DFT results

Within vdW-DF2, CsCl-type TmCd is found to have an elastic constant C33 of 67.0 GPa, an elastic constant C44 of 34.9 GPa and an elastic constant C66 of 34.9 GPa.
Within HSE06+D3, on the crystal relaxed again in that, Bi₂Ge₃O₉ in P6₃/m is found to have an elastic constant C33 of 81.1 GPa, an elastic constant C44 of 31.5 GPa and an elastic constant C66 of 48.8 GPa.